DFT results

FeB (space group Pnma, #62)
functional: RPBE
net spin moment: 0.6 Bohr magnetons per atom
experiment: saturation moment per atom 0.56 μB (extrapolated to 0 K)

Hg2SeTe (space group P3m1, #156), at the lattice parameters of Cd2SeTe
functional: SevenNet-0 (machine-learned potential)
elastic stiffness coefficient c44: 5.24 GPa
ν (Hill average): 0.446
aggregate compressional wave velocity VP: 2.482 km/s
transverse acoustic velocity vT in polycrystalline form: 0.776 km/s
Debye temperature from elastic constants: 81.93 K

NaGa4 (space group I4/mmm, #139)
functional: GGA-PBEsol
lowest zone-centre optic mode frequency (negative when imaginary): 58.16 cm⁻¹

Zr5Te4 (space group I4/m, #87)
functional: r²SCAN
average DOS within approximately ±0.2 eV of the Fermi level: 0.572 states/eV per atom

Bi2Sb2SeS2Te3, sheet
functional: HSEsol
electron affinity: 4.8 eV

In2AlNAs2 (space group Imm2)
functional: GGA-PBE
D_calc: 5.321 g/cm³
average nearest-neighbour interatomic distance: 2.352 angstrom
cell parameter a: 3.849 angstrom
unit-cell edge length b: 4.093 angstrom
c-axis lattice parameter: 16.66 angstrom
average nearest-neighbor distance at the 4-coordinate N site: 2.191 angstrom

Al2B3N5 (space group Cm, #8)
functional: GW (G₀W₀@PBE)
calculated smallest direct gap: 4.404 eV

Rb2YTe2F (space group Cmmm, #65)
functional: PET-MAD-S 1.6 (machine-learned potential)
compression modulus: 36 GPa

Tm2PtCrO6 (space group P2_1/c, #14)
functional: PBE+U
E_form: -2.8 eV/atom

InGaS2, ultrathin sheet
functional: GGA-PBE
E_vac − E_VBM: 6.3 eV

Ge3SSeTe (space group Cm, #8), shear strain of +6.75% between the [010] and [001] directions
functional: GLLB-SC
me*: 0.26 m_0

PtInAl (space group F-43m)
functional: LDA
average DOS within approximately ±0.2 eV of the Fermi level: 0.373 states/eV per atom
mean carrier speed at the Fermi energy: 11.02 10⁵ m/s